Simulation summary

## NdFeC₂ (Cc, #9)
r²SCAN results
density: 6.98 g/cm³
energy above competing phases: 5 meV/atom
states at Fermi level: 0.07 per eV per atom

## Ta2MnNi6Ga3 (I4/mmm)
r²SCAN results
density: 10.62 g/cm³
cohesive energy: 4.99 eV/atom
states at Fermi level: 0.516 per eV per atom

## CuMnGaO₃ (P3m1, #156)
r2SCAN+U results
density: 5.64 g/cm³
energy above competing phases: 104 meV/atom

## Mg₃Be₄CO₂N₂ (R-3m, #166)
r²SCAN results
density: 3.15 g/cm³
energy above competing phases: 10 meV/atom
cohesive energy: 5.16 eV/atom

## MoAl4C3 (R-3m)
r²SCAN results
density: 4.05 g/cm³
energy above competing phases: 77 meV/atom
cohesive energy: 5.51 eV/atom
states at Fermi level: 0.15 per eV per atom

## FeBi (P-1)
r2SCAN+rVV10 results
density: 9.27 g/cm³
energy above competing phases: 66 meV/atom
cohesive energy: 3.67 eV/atom
states at Fermi level: 0.43 per eV per atom

## FeIn₂Si (Cm, #8)
r²SCAN results
density: 6.92 g/cm³
energy above competing phases: 101 meV/atom
cohesive energy: 3.57 eV/atom
states at Fermi level: 0.38 per eV per atom

## Zn₂FeV₃O₁₁ (P-1, #2)
r2SCAN+U results
density: 4.13 g/cm³

## ZrTa₅C₂ (P2₁/m, #11), spin polarisation off
r²SCAN results
density: 13.78 g/cm³
cohesive energy: 8.05 eV/atom
states at Fermi level: 0.512 per eV per atom

## TbSn₃Bi₅ (P2/m, #10)
r2SCAN+rVV10 results
density: 9.32 g/cm³
energy above competing phases: 52 meV/atom
states at Fermi level: 0.31 per eV per atom

## Fe2O3 (C2/m)
r2SCAN+U results
density: 4.78 g/cm³
energy above competing phases: 45 meV/atom
observed: Fe2O3 (R-3c): density 5.25 g/cm³ (288 to 293 K)

## IrSbTe₄ (P6₃/mmc, #194)
r2SCAN+rVV10 results
density: 7.45 g/cm³
energy above competing phases: 219 meV/atom
cohesive energy: 3.43 eV/atom
states at Fermi level: 0.73 per eV per atom